Relaxed structures from a DFT study of interstitial C at the 1/2⟨111⟩ 71° mixed dislocation in W (Im-3m)

They can include metastable forms and reference structures, such as a clean host or a free molecule. Learned potentials proposed many of the starting structures, and made any amorphous part.

The defect in the dipole's cell (CW609), relaxed in PBEsol with the first 411 atoms held:
610
Lattice="37.532 0 -0.4553 1.2473 31.2353 0.4388 0 0 8.1959" pbc="T T T"
W 36.922 8.81 -0.157
W 33.022 10.916 -0.154
W 36.726 13.341 -0.213
W 33.29 2.059 -0.055
W 29.279 4.149 -0.1
W 21.42 4.219 -0.142
W 37.208 4.397 -0.07
W 25.363 6.362 -0.116
W 33.159 6.452 -0.11
W 17.566 6.561 -0.118
W 29.231 8.595 -0.12
W 21.526 8.669 -0.101
W 25.385 10.83 -0.106
W 17.797 11.057 -0.054
W 21.614 13.177 -0.065
W 37.399 0.061 0.01
W 13.908 8.953 -0.039
W 6.756 9.249 0.12
W 10.371 11.446 0.058
W 6.653 13.708 0.131
W 2.994 11.273 0.212
W 3.523 6.744 0.343
W 3.838 2.419 0.469
W 7.911 0.322 0.568
W 7.907 4.784 0.565
W 15.943 0.062 0.672
W 20.04 2.066 0.737
W 11.978 2.424 0.666
W 35.546 11.012 0.735
W 24.043 4.155 0.781
W 31.907 4.207 0.823
W 16.131 4.413 0.751
W 27.957 6.356 0.797
W 20.171 6.474 0.792
W 35.771 6.537 0.798
W 12.288 6.76 0.789
W 24.091 8.611 0.802
W 31.803 8.641 0.783
W 16.423 8.842 0.838
W 27.934 10.818 0.79
W 20.313 10.959 0.836
W 35.968 2.169 0.872
W 12.826 11.303 0.92
W 16.62 13.393 0.892
W 16.709 17.959 0.935
W 9.076 9.259 1.008
W 9.16 13.718 0.997
W 12.926 15.843 0.955
W 9.161 18.182 1.005
W 5.337 20.39 1.029
W 12.977 20.359 0.983
W 1.452 22.523 1.033
W 16.852 22.491 0.982
W 9.16 22.655 1.008
W 13.052 24.835 1.013
W 5.264 24.85 1.003
W 1.271 26.945 0.972
W 17.036 26.93 1.043
W 9.16 27.111 1.008
W 5.193 29.272 0.968
W 13.122 29.267 1.047
W 5.451 11.428 1.072
W 1.678 13.475 1.123
W 5.385 15.907 1.051
W 1.591 18.018 1.079
W 1.912 8.925 1.174
W 2.36 4.516 1.311
W 6.277 6.861 1.318
W 2.561 0.18 1.399
W 6.558 2.53 1.437
W 37.383 29.07 1.386
W 10.575 0.283 1.526
W 14.682 2.297 1.61
W 10.719 4.663 1.593
W 34.229 13.221 1.635
W 37.92 15.684 1.569
W 26.66 4.128 1.707
W 18.784 4.309 1.671
W 34.549 4.293 1.742
W 22.768 6.404 1.702
W 30.556 6.389 1.712
W 14.949 6.658 1.708
W 26.66 8.584 1.707
W 18.968 8.748 1.732
W 34.368 8.715 1.682
W 30.483 10.849 1.685
W 22.843 10.88 1.731
W 11.452 9.096 1.848
W 15.3 11.17 1.795
W 19.111 13.28 1.779
W 15.421 15.735 1.838
W 7.911 11.514 1.931
W 11.654 13.638 1.864
W 7.902 15.95 1.929
W 11.69 18.141 1.892
W 15.507 20.279 1.878
W 7.886 20.421 1.924
W 4.017 22.598 1.932
W 11.729 22.629 1.912
W 15.649 24.765 1.923
W 7.863 24.883 1.917
W 3.912 27.032 1.891
W 11.777 27.084 1.933
W 7.839 29.327 1.903
W 4.376 9.074 2.019
W 4.16 13.613 1.998
W 4.102 18.114 1.963
W 15.78 29.173 1.978
W 19.877 31.177 2.043
W 0.517 11.131 2.072
W 0.861 6.637 2.158
W 35.952 31.177 2.249
W 5.245 0.282 2.342
W 1.129 2.289 2.257
W 5.096 4.655 2.27
W 9.261 2.533 2.429
W 13.256 0.18 2.469
W 17.369 2.176 2.541
W 9.531 6.867 2.54
W 36.726 13.341 2.519
W 29.279 4.149 2.632
W 21.42 4.219 2.59
W 13.451 4.529 2.555
W 25.363 6.362 2.616
W 33.159 6.452 2.622
W 17.566 6.561 2.614
W 29.231 8.595 2.612
W 21.526 8.669 2.631
W 36.922 8.81 2.575
W 25.385 10.83 2.626
W 33.022 10.916 2.578
W 37.399 0.061 2.742
W 33.29 2.059 2.677
W 37.208 4.397 2.662
W 13.908 8.953 2.693
W 17.797 11.057 2.678
W 21.614 13.177 2.667
W 14.137 13.515 2.74
W 17.91 15.619 2.723
W 10.371 11.446 2.79
W 10.42 15.925 2.807
W 14.206 18.062 2.78
W 6.628 18.173 2.849
W 10.435 20.409 2.82
W 6.588 22.644 2.835
W 14.294 22.57 2.815
W 2.66 24.786 2.824
W 10.456 24.877 2.831
W 6.541 27.09 2.815
W 2.529 29.18 2.769
W 10.478 29.326 2.844
W 6.756 9.249 2.852
W 2.994 11.273 2.944
W 6.653 13.708 2.863
W 2.88 15.809 2.904
W 2.798 20.323 2.869
W 14.401 27.02 2.856
W 18.451 29.062 2.905
W 3.523 6.744 3.075
W 3.838 2.419 3.201
W 7.911 0.322 3.3
W 7.907 4.784 3.297
W 15.943 0.062 3.404
W 11.978 2.424 3.398
W 20.04 2.066 3.469
W 24.043 4.155 3.513
W 16.131 4.413 3.483
W 27.957 6.356 3.529
W 20.171 6.474 3.524
W 35.771 6.537 3.53
W 12.288 6.76 3.521
W 24.091 8.611 3.534
W 31.803 8.641 3.515
W 27.934 10.818 3.522
W 35.546 11.012 3.467
W 35.968 2.169 3.604
W 31.907 4.207 3.555
W 16.423 8.842 3.57
W 20.313 10.959 3.568
W 16.62 13.393 3.624
W 9.076 9.259 3.741
W 12.826 11.303 3.652
W 9.16 13.718 3.729
W 12.926 15.843 3.687
W 16.709 17.959 3.667
W 9.161 18.182 3.737
W 12.977 20.359 3.715
W 16.852 22.491 3.714
W 9.16 22.655 3.74
W 13.052 24.835 3.745
W 5.264 24.85 3.735
W 1.271 26.945 3.704
W 9.16 27.111 3.74
W 5.193 29.272 3.7
W 5.451 11.428 3.804
W 5.385 15.907 3.783
W 1.591 18.018 3.811
W 5.337 20.39 3.761
W 1.452 22.523 3.765
W 17.036 26.93 3.775
W 13.122 29.267 3.779
W 1.912 8.925 3.906
W 1.678 13.475 3.855
W 2.36 4.516 4.043
W 6.277 6.861 4.05
W 2.561 0.18 4.131
W 37.383 29.07 4.118
W 6.558 2.53 4.169
W 10.576 0.283 4.258
W 14.682 2.297 4.342
W 10.719 4.663 4.325
W 37.92 15.684 4.301
W 26.66 4.128 4.439
W 18.784 4.309 4.403
W 22.768 6.404 4.434
W 30.556 6.389 4.444
W 14.949 6.658 4.44
W 26.66 8.584 4.439
W 34.368 8.715 4.414
W 30.483 10.849 4.417
W 34.229 13.221 4.367
W 34.549 4.293 4.474
W 18.968 8.748 4.464
W 22.843 10.88 4.463
W 15.3 11.17 4.526
W 19.111 13.28 4.511
W 11.452 9.096 4.58
W 11.655 13.638 4.596
W 15.421 15.735 4.57
W 11.69 18.141 4.624
W 15.507 20.279 4.61
W 11.729 22.629 4.644
W 7.863 24.883 4.649
W 3.912 27.032 4.623
W 7.839 29.327 4.635
W 7.911 11.514 4.663
W 4.16 13.613 4.73
W 7.902 15.95 4.661
W 4.102 18.114 4.695
W 7.886 20.421 4.656
W 4.017 22.598 4.664
W 15.649 24.765 4.655
W 11.777 27.084 4.665
W 15.78 29.173 4.71
W 4.376 9.074 4.751
W 0.517 11.131 4.804
W 19.877 31.177 4.775
W 0.861 6.637 4.89
W 1.129 2.289 4.989
W 5.096 4.655 5.002
W 35.952 31.177 4.981
W 5.245 0.282 5.074
W 13.256 0.18 5.201
W 9.261 2.533 5.161
W 17.369 2.176 5.273
W 21.42 4.219 5.322
W 13.451 4.529 5.287
W 25.363 6.362 5.348
W 17.566 6.561 5.346
W 9.53 6.866 5.272
W 29.231 8.595 5.344
W 36.922 8.81 5.307
W 33.022 10.916 5.31
W 36.726 13.341 5.251
W 33.29 2.059 5.409
W 29.279 4.149 5.364
W 37.207 4.397 5.394
W 33.159 6.452 5.354
W 21.526 8.669 5.363
W 13.908 8.953 5.425
W 25.385 10.83 5.358
W 17.797 11.057 5.41
W 21.614 13.177 5.399
W 37.399 0.061 5.474
W 10.371 11.446 5.522
W 14.137 13.515 5.472
W 17.91 15.619 5.455
W 10.42 15.925 5.539
W 14.206 18.062 5.511
W 14.294 22.57 5.547
W 6.541 27.09 5.547
W 2.529 29.18 5.501
W 6.756 9.249 5.584
W 6.653 13.708 5.595
W 2.88 15.809 5.636
W 6.628 18.173 5.581
W 2.798 20.323 5.601
W 10.435 20.409 5.552
W 6.588 22.644 5.567
W 2.66 24.786 5.556
W 10.456 24.877 5.563
W 14.401 27.02 5.588
W 18.451 29.062 5.637
W 10.478 29.326 5.576
W 2.994 11.273 5.676
W 3.523 6.744 5.807
W 3.838 2.419 5.933
W 7.911 0.322 6.032
W 7.907 4.784 6.029
W 15.943 0.062 6.136
W 11.978 2.424 6.13
W 20.04 2.066 6.201
W 24.043 4.155 6.245
W 16.131 4.413 6.215
W 31.803 8.641 6.246
W 35.546 11.012 6.199
W 35.968 2.169 6.336
W 31.907 4.207 6.287
W 27.957 6.356 6.261
W 20.171 6.474 6.256
W 35.771 6.537 6.262
W 12.288 6.76 6.253
W 24.091 8.611 6.266
W 16.423 8.842 6.302
W 27.934 10.818 6.254
W 20.313 10.959 6.3
W 12.826 11.303 6.384
W 16.62 13.393 6.356
W 12.926 15.843 6.419
W 16.709 17.959 6.399
W 12.977 20.359 6.447
W 16.852 22.491 6.446
W 1.271 26.945 6.436
W 5.193 29.272 6.432
W 9.076 9.26 6.472
W 5.451 11.428 6.536
W 9.16 13.718 6.46
W 5.385 15.907 6.515
W 1.591 18.018 6.543
W 9.161 18.182 6.469
W 5.337 20.39 6.493
W 1.452 22.523 6.497
W 9.16 22.655 6.472
W 13.052 24.835 6.477
W 5.264 24.85 6.467
W 17.036 26.93 6.507
W 9.16 27.111 6.472
W 13.122 29.267 6.511
W 1.912 8.925 6.638
W 1.678 13.475 6.587
W 2.36 4.516 6.775
W 6.277 6.861 6.782
W 2.561 0.18 6.863
W 6.558 2.53 6.901
W 37.383 29.07 6.85
W 10.575 0.283 6.99
W 37.92 15.684 7.033
W 14.682 2.297 7.074
W 18.784 4.309 7.135
W 10.719 4.663 7.057
W 34.368 8.715 7.146
W 30.483 10.849 7.149
W 34.229 13.221 7.099
W 26.66 4.128 7.171
W 34.549 4.293 7.206
W 22.768 6.404 7.166
W 30.556 6.389 7.176
W 14.949 6.658 7.172
W 26.66 8.584 7.171
W 18.968 8.748 7.196
W 22.843 10.88 7.195
W 19.111 13.28 7.243
W 11.452 9.096 7.312
W 15.3 11.17 7.259
W 11.654 13.638 7.328
W 15.421 15.735 7.302
W 15.507 20.279 7.342
W 7.911 11.514 7.395
W 7.902 15.95 7.393
W 4.102 18.114 7.427
W 11.69 18.141 7.356
W 7.886 20.421 7.388
W 4.017 22.598 7.396
W 11.729 22.629 7.376
W 15.649 24.765 7.387
W 7.863 24.883 7.381
W 3.912 27.032 7.355
W 11.777 27.084 7.397
W 15.78 29.173 7.442
W 7.839 29.327 7.367
W 4.376 9.074 7.483
W 0.517 11.131 7.536
W 4.16 13.613 7.462
W 19.877 31.177 7.507
W 0.861 6.637 7.622
W 1.129 2.289 7.721
W 5.096 4.655 7.734
W 35.952 31.177 7.713
W 5.245 0.282 7.806
W 13.256 0.18 7.933
W 9.261 2.532 7.893
W 17.369 2.176 8.005
W 13.451 4.529 8.019
W 9.531 6.866 8.004
W 14.137 13.515 8.204
W 17.91 15.619 8.187
W 14.206 18.062 8.244
W 2.529 29.18 8.234
W 10.42 15.925 8.271
W 6.628 18.173 8.313
W 2.798 20.323 8.333
W 10.435 20.409 8.284
W 6.588 22.644 8.299
W 14.294 22.57 8.279
W 2.66 24.786 8.288
W 10.456 24.877 8.295
W 14.401 27.02 8.32
W 6.541 27.09 8.279
W 10.478 29.326 8.308
W 2.88 15.809 8.368
W 18.451 29.062 8.369
W 25.342 1.912 -0.128
W 29.191 13.066 -0.135
W 22.363 26.71 0.173
W 26.408 24.402 0.263
W 26.569 28.694 0.306
W 22.564 31.06 0.251
W 30.76 26.615 0.399
W 34.695 28.953 0.449
W 30.574 30.956 0.368
W 34.974 24.601 0.544
W 35.308 20.103 0.636
W 35.432 15.552 0.688
W 31.661 17.626 0.712
W 31.462 22.151 0.677
W 27.979 1.91 0.811
W 24.13 13.098 0.823
W 31.717 13.125 0.75
W 27.919 15.29 0.786
W 27.908 19.737 0.787
W 20.399 15.502 0.877
W 24.167 17.601 0.854
W 20.517 20.066 0.926
W 24.356 22.148 0.882
W 20.863 24.58 1.016
W 21.137 28.943 1.113
W 25.094 26.571 1.162
W 25.247 30.953 1.197
W 29.764 24.364 1.269
W 29.258 28.701 1.268
W 33.258 31.06 1.311
W 33.473 26.725 1.384
W 37.808 20.225 1.522
W 33.921 22.309 1.527
W 37.585 24.701 1.456
W 34.143 17.761 1.588
W 30.371 19.813 1.637
W 22.7 1.97 1.67
W 30.625 1.966 1.745
W 26.659 13.057 1.71
W 30.435 15.332 1.662
W 26.662 17.526 1.72
W 26.738 22.005 1.723
W 22.895 15.394 1.761
W 19.2 17.844 1.824
W 22.991 19.933 1.802
W 19.392 22.394 1.881
W 23.491 24.476 1.942
W 19.684 26.827 1.969
C 27.902 24.023 2.14
W 23.838 28.816 2.064
W 27.909 30.909 2.148
W 27.916 26.347 2.154
W 31.986 28.823 2.233
W 36.149 26.843 2.324
W 36.436 22.426 2.411
W 32.341 24.492 2.356
W 32.939 15.429 2.54
W 36.628 17.895 2.47
W 32.83 19.964 2.495
W 25.342 1.911 2.604
W 29.191 13.066 2.597
W 25.401 15.315 2.641
W 29.166 17.536 2.581
W 29.072 22.01 2.577
W 21.683 17.721 2.709
W 25.448 19.795 2.661
W 18.021 20.181 2.771
W 21.899 22.281 2.766
W 18.25 24.678 2.836
W 22.357 26.71 2.914
W 26.058 24.359 3.048
W 26.564 28.699 3.03
W 22.565 31.059 2.983
W 30.735 26.58 3.14
W 30.573 30.954 3.098
W 34.693 28.951 3.181
W 34.969 24.601 3.279
W 35.432 15.552 3.42
W 31.66 17.627 3.445
W 35.307 20.105 3.369
W 31.457 22.17 3.409
W 27.98 1.911 3.542
W 31.717 13.125 3.482
W 27.919 15.29 3.518
W 27.909 19.735 3.512
W 24.131 13.098 3.555
W 20.399 15.502 3.61
W 24.166 17.6 3.587
W 24.35 22.128 3.614
W 20.516 20.064 3.658
W 20.857 24.579 3.751
W 21.134 28.944 3.845
W 25.065 26.608 3.905
W 25.246 30.955 3.927
W 29.254 28.696 3.993
W 33.259 31.061 4.042
W 29.463 24.401 4.058
W 33.468 26.724 4.123
W 37.585 24.701 4.188
W 34.143 17.761 4.319
W 37.808 20.225 4.253
W 33.918 22.311 4.261
W 22.699 1.971 4.401
W 26.659 13.057 4.442
W 30.434 15.333 4.393
W 30.369 19.817 4.362
W 30.626 1.967 4.476
W 22.894 15.394 4.493
W 26.662 17.524 4.45
W 22.988 19.927 4.535
W 26.726 21.964 4.474
W 19.2 17.844 4.556
W 19.391 22.394 4.615
W 23.482 24.473 4.705
W 19.685 26.826 4.703
W 23.835 28.824 4.803
W 27.881 26.467 4.892
W 27.91 30.915 4.878
W 31.983 28.823 4.959
W 36.435 22.426 5.143
W 32.294 24.492 5.08
W 36.146 26.843 5.055
W 36.628 17.895 5.202
W 32.829 19.96 5.226
W 25.343 1.912 5.336
W 29.191 13.066 5.329
W 32.94 15.428 5.272
W 29.167 17.534 5.313
W 29.072 21.996 5.308
W 25.401 15.314 5.373
W 21.683 17.72 5.442
W 25.448 19.791 5.394
W 18.021 20.18 5.502
W 21.901 22.279 5.497
W 18.25 24.678 5.568
W 22.361 26.713 5.646
W 26.279 24.377 5.711
W 22.564 31.061 5.717
W 26.557 28.709 5.767
W 30.573 30.955 5.829
W 30.732 26.581 5.865
W 34.693 28.953 5.913
W 34.97 24.601 6.005
W 35.308 20.104 6.1
W 31.461 22.153 6.14
W 31.717 13.125 6.214
W 27.919 15.291 6.25
W 35.432 15.553 6.151
W 31.66 17.626 6.176
W 27.909 19.727 6.248
W 27.979 1.911 6.274
W 24.131 13.098 6.287
W 20.399 15.503 6.342
W 24.166 17.6 6.318
W 24.349 22.127 6.346
W 20.515 20.065 6.391
W 20.86 24.579 6.487
W 25.097 26.57 6.636
W 21.136 28.945 6.578
W 29.265 28.712 6.727
W 25.247 30.954 6.662
W 29.557 24.384 6.794
W 33.469 26.727 6.847
W 33.259 31.062 6.773
W 37.585 24.701 6.921
W 37.809 20.224 6.986
W 33.918 22.308 6.991
W 22.699 1.971 7.134
W 30.435 15.332 7.125
W 34.143 17.76 7.051
W 30.37 19.81 7.1
W 30.625 1.967 7.209
W 26.659 13.057 7.174
W 22.894 15.394 7.225
W 26.66 17.525 7.184
W 26.733 21.988 7.187
W 19.2 17.844 7.288
W 22.991 19.929 7.267
W 19.393 22.394 7.346
W 23.539 24.475 7.414
W 19.688 26.827 7.434
W 23.842 28.816 7.534
W 27.949 26.472 7.605
W 27.909 30.915 7.613
W 31.989 28.83 7.69
W 32.345 24.49 7.792
W 36.149 26.842 7.786
W 36.628 17.895 7.934
W 36.436 22.426 7.874
W 32.94 15.429 8.004
W 29.166 17.533 8.046
W 32.832 19.959 7.957
W 29.079 21.975 8.022
W 25.401 15.315 8.105
W 25.449 19.8 8.133
W 21.683 17.721 8.174
W 18.021 20.181 8.235
W 21.902 22.283 8.228
W 18.251 24.678 8.301
